Computed values

the reaction Ru(PhEt)(chd)* + O* → Ru(cyclo[CH2CHCHCHCHCH])(PhEt)* + OH* on Ru(0001) precovered with 5.0 O per nm² (1.59 nm² cell, PhEt: ethylbenzene, chd: 1,3-cyclohexadiene) was studied in harmonic transition-state theory on rev-vdW-DF2 (remark: this method missed its lab check on clean surfaces' barriers; may be too fast, as any rise to the separated fragments isn't counted), where its log10 of the forward rate constant in s⁻¹ (200 °C, per site at unit coverages) equals -6.5, its log10 of the forward rate constant in s⁻¹ (300 °C, per site at unit coverages) equals -3.0 and its log10 of the forward rate constant in s⁻¹ (400 °C, per site at unit coverages) equals -0.6.